cyclo[C(CH3)(NCH3)N(CH3)Si] adsorbed on Ir(111) by rev-vdW-DF2 -> shortest N–Ir bond length between adsorbate and surface 2.13 Å, shortest C–Ir bond length between adsorbate and surface 2.17 Å, shortest Si–Ir bond length between adsorbate and surface 2.29 Å, longest C–N bond in the adsorbed species 1.50 Å, C–C bond length in the adsorbate 1.53 Å, length of the C–Si bond in the adsorbed state 2.41 Å
NH3 on an initially clean (110) surface of IrO2, coverage 0.83 per nm², intact by vdW-DF2 (remark: the thin slab distorts) -> shortest bond from adsorbate N to surface Ir 2.14 Å